DFT results

| Crystal | Symmetry | System | Theory | Remark | Result |
|---|---|---|---|---|---|
| CaZrIr₂ | #123 | neutral zirconium-on-iridium antisite, vs. pure elements, 32 atoms/cell | DFT-LDA | doubtful: it includes the strain energy of another functional's geometry | E_form 2.04 eV |
| NbMoS2Se2 | Pmm2 | neutral H interstitial, 24-atom cell | SG4 | - | DOS within ~0.4 eV of E_F 0.399 states/eV per atom |
| KAg₂SbSe₄ | #121 | neutral vacancy on the silver sublattice, vs. pure elements, 32 atoms/cell | PET-OMAD-S (machine-learned potential) | - | E_form 0.15 eV |
| AuTlSb | #33 | neutral vacancy on the thallium sublattice (site 2 of 2), supercell of 24 atoms | rev-vdW-DF2 | - | DOS within ~0.4 eV of E_F 0.332 states/eV per atom |
| Pd8SbSe2 | C2/m | (110) surface, 7.7 Å film | mTASK | - | E_vac − E_F 4.11 eV |
| Sn₂PtS₆ | #12 | - | r2SCAN+D3(BJ) | - | direction-averaged hole mass m_h (harmonic mean) 0.846 m_e |
| HT-TiPtGe | Pnma | (010) surface, 5.8 Å film | HSE06 hybrid DFT | - | DOS within ~0.2 eV of E_F 0.473 states/eV per atom |
| ScPd₂Zn₃ | #191 | - | r2SCAN meta-GGA | - | E_form -0.60 eV per atom |